Simulation summary

RbCs3H4 (I4/mmm) was studied in r²SCAN+rVV10, where its mean Bader basin volume (Cs) equals 42.1 Å³, its mean Bader basin volume (Rb) equals 32.8 Å³ and its mean Bader basin volume (H) equals 20.2 Å³.
Within r²SCAN+rVV10, ScZnCsSe3 (Cmcm) is found to have a mean Bader basin volume (Cs) of 36.4 Å³, a mean Bader basin volume (Zn) of 13.6 Å³, a mean Bader basin volume (Sc) of 10.8 Å³ and a mean Bader basin volume (Se) of 34.7 Å³.